Computed values

When the reaction Ru(CH2CHCHCH2)(PhEt)* → Ru(CH2CHCCH2)(PhEt)* + H* on Ru(10-15) precovered with 1.2 PhEt per nm² (1.69 nm² cell, PhEt: ethylbenzene) is calculated with r2SCAN+rVV10//rev-vdW-DF2 (remark: the same calculation in rev-vdW-DF2 missed its lab check on clean surfaces' barriers; it binds differently on the clean surface), the transition-state energy relative to that on the clean surface, both referenced to the gas phase is -0.42 eV.
When MoOF4* → MoF4* + O* on Mo(110) already carrying 14.3 × 10¹⁴ Zn adatoms/cm² (lateral cell area: 1.12 nm²) is calculated with optB88-vdW//rev-vdW-DF2 (remark: the same calculation in rev-vdW-DF2 missed its lab check on clean surfaces' barriers; DFT didn't follow the whole path; it binds differently on the clean surface), the transition-state energy relative to that on the clean surface, both referenced to the gas phase is 3.83 eV.
When the elementary step Ir(acac)(CO)2* → Ir(CH3C(O)CC(CH3)O)(CO)2* + H* on Si-precovered Ir(211) (2.2 Si/nm²) (1.82 nm² cell, acac: acetylacetonate) is calculated with RPBE//rev-vdW-DF2 (remark: it binds differently on the clean surface), the transition-state energy relative to that on the clean surface, both referenced to the gas phase is 0.46 eV.